a free-standing (110) film of 8 cation layers cut from monoclinic (P21/c) HfO2, with 2 × (O replaced by 2 F) on each face per 38 Å² cell by r2SCAN+rVV10 (remark: not checked against measurements) → mean surface M–(μ_3-O) bond distance 2.07 angstrom, mean Bader charge of 3-coordinate oxygen at the surface -1.29 e